Bi3SeS3 in P21/m, (010) surface, 9.6 Å film / mBEEF (remark: doubtful: it includes the strain energy of another functional's geometry) / surface formation energy 0.17 J m⁻²
orthorhombic MnFeB2 (manganese iron boride) in Amm2, no. 38, (010)-oriented surface, 7.2 Å thick film / HISS (remark: doubtful: it includes the strain energy of another functional's geometry) / surface formation energy 2.80 J m⁻²
tetragonal FrLiMgTe2 (francium lithium magnesium telluride) in I-4m2, no. 119, (100)-oriented surface, 11.5 Å thick film / PET-MAD-S 1.6 (machine-learned potential) / surface formation energy 0.41 J m⁻²
tetragonal Ti3Ru2Pt intermetallic in P4/mmm, no. 123, (101)-oriented surface, 8.8 Å thick film / HISS (remark: doubtful: it includes the strain energy of another functional's geometry) / surface formation energy 2.68 J m⁻²
tetragonal CaIrPtSi2 (calcium iridium platinum silicide) in P4/nmm, no. 129, (100)-oriented surface, 6.1 Å thick film / DFT-PBEsol / surface formation energy 1.64 J m⁻²
Hf3Cu in P4/mmm, (110) surface, 11.0 Å film / MS-PBEl (remark: doubtful: it includes the strain energy of another functional's geometry) / surface formation energy 1.84 J m⁻²
rhombohedral MgMn2F6 (magnesium manganese fluoride) in R-3, no. 148, (0001)-oriented surface, 15.2 Å thick film / MACE-MPA-0 (machine-learned potential) (remark: doubtful: the cell's symmetry or starting geometry may have kept it from a lower structure) / surface formation energy 0.58 J m⁻²
CsSnF3 in Pnma, (010) surface, 6.8 Å film / DFT (LDA) (remark: doubtful: it includes the strain energy of another functional's geometry) / surface formation energy 0.31 J m⁻²
orthorhombic ScIn3GaN5 (scandium indium gallium nitride) in Imm2, no. 44, (100)-oriented surface, 5.2 Å thick film / HISS (remark: doubtful: it includes the strain energy of another functional's geometry) / surface formation energy 1.73 J m⁻²
Pd2TeSe2S in P21, (100) surface, 18.3 Å film / rev-vdW-DF2 (remark: doubtful: it includes the strain energy of another functional's geometry) / surface formation energy 0.63 J m⁻²
MnFe2Co8Ni in Cmm2, (010) surface, 15.7 Å film / HSE12 (remark: doubtful: it includes the strain energy of another functional's geometry) / surface formation energy 1.21 J m⁻²
tetragonal Mg2Rh intermetallic in I4/mmm, no. 139, (110)-oriented surface, 4.5 Å thick film / SevenNet-l3i5 (machine-learned potential) / surface formation energy 0.92 J m⁻²
monoclinic sodium carbodiimide(100) surface in C2/m, no. 12, 11.8 Å thick film / sX-LDA (remark: doubtful: it includes the strain energy of another functional's geometry) / surface formation energy 0.71 J m⁻²
orthorhombic FePd3Cu intermetallic in Cmcm, no. 63, (110)-oriented surface, 7.6 Å thick film / r2SCAN+rVV10 (remark: doubtful: it includes the strain energy of another functional's geometry) / surface formation energy 2.25 J m⁻²
cubic Ir6Al2B (iridium aluminum boride) in Fm-3m, no. 225, (111)-oriented surface, 4.5 Å thick film / DFT-HSE06 (remark: doubtful: it includes the strain energy of another functional's geometry) / surface formation energy 2.60 J m⁻²
rhombohedral ordered SrMg0.5Zn0.5(11-20) surface in R3m, no. 160, 9.5 Å thick film / DFT-PBEsol / surface formation energy 0.55 J m⁻²
monoclinic ScZr2Au6 intermetallic in C2/m, no. 12, (100)-oriented surface, 8.6 Å thick film / HSE12s (remark: doubtful: it includes the strain energy of another functional's geometry) / surface formation energy 1.82 J m⁻²
orthorhombic ruthenium monoboride(010) surface in Immm, no. 71, 12.3 Å thick film / r2SCAN+SOC / surface formation energy 3.20 J m⁻²
tetragonal MgIr4 intermetallic in I4/m, no. 87, (110)-oriented surface, 8.6 Å thick film / DFT-r2SCAN / surface formation energy 3.17 J m⁻²
trigonal Al4N3P(11-20) surface in P3m1, no. 156, 8.2 Å thick film / DFT-r2SCAN / surface formation energy 1.01 J m⁻²
monoclinic Zr2Ti3Si4 (zirconium titanium silicide) in P21/c, no. 14, (010)-oriented surface, 13.5 Å thick film / DFT-PBEsol / surface formation energy 2.61 J m⁻²
orthorhombic MgLa3Al intermetallic in Cmcm, no. 63, (001)-oriented surface, 10.9 Å thick film / PET-OMat-S (machine-learned potential) / surface formation energy 0.67 J m⁻²
orthorhombic Al3In2P3As2(010) surface in Imm2, no. 44, 8.1 Å thick film / DFT-PBEsol / surface formation energy 0.78 J m⁻²
In3Ga2As2Sb3 in I-4m2, (100) surface, 8.7 Å film / r2SCAN+rVV10 / surface formation energy 0.60 J m⁻²
tetragonal SrPdAuSi2 (strontium palladium gold silicide) in I-4m2, no. 119, (100)-oriented surface, 4.3 Å thick film / DFT-PBEsol / surface formation energy 1.03 J m⁻²
orthorhombic SrAg2In5 intermetallic in Immm, no. 71, (100)-oriented surface, 11.0 Å thick film / PET-MAD-S 1.6 (machine-learned potential) / surface formation energy 0.63 J m⁻²
tetragonal Mg3Ge2 (magnesium germanide) in P43212, no. 96, (100)-oriented surface, 8.0 Å thick film / TM (remark: doubtful: it includes the strain energy of another functional's geometry) / surface formation energy 0.82 J m⁻²
tetragonal Mg3SnSe4 (magnesium tin selenide) in I-42m, no. 121, (100)-oriented surface, 15.4 Å thick film / PET-MAD-S 1.6 (machine-learned potential) / surface formation energy 0.77 J m⁻²
orthorhombic RhPd5 intermetallic in Cmmm, no. 65, (010)-oriented surface, 11.6 Å thick film / DFT-HSE06 (remark: doubtful: it includes the strain energy of another functional's geometry) / surface formation energy 1.43 J m⁻²
Ti2Se3 in P21/m, (010) surface, 5.3 Å film / r2SCAN+D3(BJ) / surface formation energy 0.95 J m⁻²
orthorhombic BaCu2HfSe4 (barium copper hafnium selenide) in I222, no. 23, (001)-oriented surface, 12.7 Å thick film / PET-OMat-S (machine-learned potential) / surface formation energy 0.15 J m⁻²
monoclinic Sr2CuGe2 (strontium copper germanide) in C2/m, no. 12, (010)-oriented surface, 8.7 Å thick film / DFT (LDA) (remark: doubtful: it includes the strain energy of another functional's geometry) / surface formation energy 0.92 J m⁻²